DFT results

We ran hybrid DFT (HSE06) on monoclinic Sr<sub>2</sub>YBiO<sub>2</sub>Te<sub>3</sub> (space group #8) (-1.2% biaxial strain in the (001) plane) and found that its calculated minimum direct band gap is 2.503 eV, its E<sub>strained</sub> − E<sub>unstrained</sub> is 2.188 meV/atom and its average in-plane stress (σ<sub>xx</sub> + σ<sub>yy</sub>)/2 (tensile > 0) is -0.951 GPa.